{"compound": "AuAgTa6", "space_group": "P4/mmm, No. 123", "system": "2 + 2 superlattice", "method": "PBEsol", "formation energy [eV per atom]": 0.07}
{"compound": "GaIr2Ge", "space_group": "P2_1/c, No. 14", "system": "2 + 2 superlattice", "method": "PBEsol", "formation energy [eV per atom]": -0.32}
{"compound": "AgNb5", "space_group": "Cmmm, No. 65", "method": "PET-MAD-S 1.6 (machine-learned potential)", "formation energy [eV per atom]": 0.15}
{"compound": "VMoC2", "space_group": "P3m1", "system": "2 + 2 superlattice", "method": "LDA", "remark": "doubtful: it includes the strain energy of another functional's geometry", "formation energy [eV per atom]": -0.16}
{"compound": "ordered Zn0.5Cd0.5TiO3", "space_group": "R3, No. 146", "system": "1 + 1 superlattice", "method": "MACE-MPA-0+D3(BJ) (machine-learned potential)", "formation energy [eV per atom]": -2.48}
{"compound": "RhPtCa2Si2", "space_group": "P-4m2, No. 115", "system": "1 + 1 superlattice", "method": "PBEsol", "formation energy [eV per atom]": -0.85}
{"compound": "BiTaZr2", "space_group": "P4/mmm, No. 123", "method": "OFR2", "formation energy [eV per atom]": -0.18}
{"compound": "La3YO", "space_group": "Pm-3m, No. 221", "method": "r²SCAN", "formation energy [eV per atom]": -1.23}
{"compound": "Co2NiCuIn4", "space_group": "Pmm2", "method": "PBEsol", "formation energy [eV per atom]": 0.04}
{"compound": "HfTaSi", "space_group": "Pnma", "method": "r2SCAN+rVV10", "formation energy [eV per atom]": -0.75}
{"compound": "Cu2NiCoLa2Si4", "space_group": "P2_1/m, No. 11", "system": "2 + 2 superlattice", "method": "PBEsol", "formation energy [eV per atom]": -0.71}
{"compound": "InKS2", "space_group": "C2, No. 5", "method": "r²SCAN", "formation energy [eV per atom]": -1.07}
{"compound": "ordered AgIn0.5Ga0.5O2", "space_group": "P2/m, No. 10", "system": "1 + 1 superlattice", "method": "r²SCAN", "formation energy [eV per atom]": -1.33}
{"compound": "SnHgSe", "space_group": "Cmme, No. 67", "method": "HSE06", "remark": "doubtful: it includes the strain energy of another functional's geometry", "formation energy [eV per atom]": -0.25}
{"compound": "AuAgCuPt2Ba", "space_group": "Pma2, No. 28", "system": "2 + 2 superlattice", "method": "r²SCAN", "formation energy [eV per atom]": -0.38}
{"compound": "VBi2SbO8", "space_group": "I-4, No. 82", "system": "1 + 1 superlattice", "method": "PBEsol", "formation energy [eV per atom]": -1.64}
{"compound": "Zn4Au4LuYMg2", "space_group": "P2/c, No. 13", "system": "2 + 2 superlattice", "method": "vdW-DF-cx", "remark": "doubtful: it includes the strain energy of another functional's geometry", "formation energy [eV per atom]": -0.55}
{"compound": "AuCuRb2C4", "space_group": "P4/mmm, No. 123", "system": "3 + 3 superlattice", "method": "PBEsol", "formation energy [eV per atom]": 0.31}
{"compound": "ordered Hf0.5Zr0.5Ge2", "space_group": "C2/m, No. 12", "system": "2 + 2 superlattice", "method": "PBEsol", "formation energy [eV per atom]": -0.64}
{"compound": "Rh2MoTa", "space_group": "P4/mmm, No. 123", "system": "1 + 1 superlattice", "method": "RPA@r2SCAN", "formation energy [eV per atom]": -0.32}
{"compound": "PdPt2NiSiGe", "space_group": "P3m1", "system": "3 + 3 superlattice", "method": "r²SCAN", "formation energy [eV per atom]": -0.48}
{"compound": "HfFeZn2Ag2", "space_group": "P-4m2", "system": "2 + 2 superlattice", "method": "HSE06", "formation energy [eV per atom]": 0.10}
{"compound": "HgAuCsTeSe", "space_group": "Aem2, No. 39", "system": "1 + 1 superlattice", "method": "vdW-DF3-opt2", "remark": "doubtful: it includes the strain energy of another functional's geometry", "formation energy [eV per atom]": -0.47}
{"compound": "Pt2SnGeO2", "space_group": "Pc", "system": "1 + 1 superlattice", "method": "LAK", "remark": "doubtful: it includes the strain energy of another functional's geometry", "formation energy [eV per atom]": -0.90}